DFT results

1. BC2N (space group P2221), -1% uniaxial strain along [001]: MACE-MPA-0+D3(BJ) (machine-learned potential) average volume per atom 5.9 Å³ per atom
2. Pt₄ZrSr (space group F4̄3m): DFT (PBE) N(E) within ~0.2 eV of EF 0.481 states/eV per atom
3. InSc₂YN₄ (space group I4̄m2): SevenNet-l3i5 (machine-learned potential) bulk modulus B 173 GPa
4. SnSiO₄ (space group P2₁/c): DFT (PBEsol) εs 15.0
5. Ti₄C₃N (space group Pm3̄m), uniaxial strain ε = +1.5% along [001]: DFT (PBEsol) volumetric mass density 5.106 g/cm3, mean nearest-neighbour distance 2.129 angstrom, shortest C–neighbor distance in the first coordination shell 2.129 angstrom, maximum first-shell C–neighbour separation r_max 2.167 angstrom, mean ε_trans -0.266 %
6. ReWO₆, sheet, same cell size and shape as WMoO₆: DFT (PBEsol) N(EF) 0.233 states/eV per atom
7. MoWS₂Te₂, sheet: GLLB-SC harmonic mean of the directional hole effective masses 0.511 m0
8. Hf3ZrN4 (space group P2/m): PET-OMAD-S (machine-learned potential) average volume per atom 11.5 Å³ per atom